Simulation summary

When a Ru substitutional on Zn in zinc oxide (ZnO) (charge +3, spin 1/2, about Cs symmetry, nucleus: Zn with 4 O at 1.96 to 2.08 Å, 3.42 Å from the atom with the most spin) is calculated with DD-PBE0 on HSE06 geometries (remark: the isotropic part lacks core polarization), the a$_{iso}$(⁶⁷Zn) is 3.41 MHz and the b(⁶⁷Zn) (hyperfine convention A∥ = a + 2b) is 0.86 MHz.